Calculated properties

According to r²SCAN, the (110) facet of tetragonal TiHf2Mg2 (I4/mmm, No. 139) (film 6.4 angstroms in thickness) has a work function φ of 3.72 eV.
At the r²SCAN level, the (100) surface of PtPd8Zn2 (C2/m) (6.7 Å film) shows a work function φ of 4.60 eV.
At the r²SCAN level, the (110) facet of cubic HgYb (Pm-3m, No. 221) (film 7.8 angstroms in thickness) shows a work function φ of 3.28 eV.
At the WC level, a (100) thin film of Sn4Rh3 (thickness ~12 Å, Co replacing the outermost Rh atoms) shows a work function φ of 3.83 eV.
According to r²SCAN, the (101) surface of Ti2TaCo3 (P4/mmm) (5.5 Å film) has a work function φ of 3.78 eV.
At the r²SCAN level, a (100) thin film of Au2YbSi2 (thickness ~11 Å, Pt replacing the outermost Au atoms) shows a work function φ of 4.25 eV.
At the HSE level, the (100) surface of Cs2TcBr4I2 (I4/mmm) (7.8 Å film) shows a work function φ of 5.80 eV.
According to HSE, the (110) facet of cubic CuNiTe (F-43m, No. 216) (film 4.1 angstroms in thickness) has a work function φ of 4.93 eV.
At the TASK level, the (110) facet of tetragonal Pd5Rh (P4/mmm, No. 123) (film 7.7 angstroms in thickness) shows a work function φ of 4.62 eV.
According to r²SCAN, the (001) facet of triclinic InLiF3 (P-1, No. 2) (film 13.2 angstroms in thickness) has a work function φ of 5.50 eV.
At the r²SCAN level, the (001) facet of cubic Al12Ti (Im-3, No. 204) (film 3.8 angstroms in thickness) shows a work function φ of 4.21 eV.
According to optB88-vdW, a nanosheet of monoclinic InPtF6 (C2/m, No. 12) (1L) has a work function φ of 6.60 eV.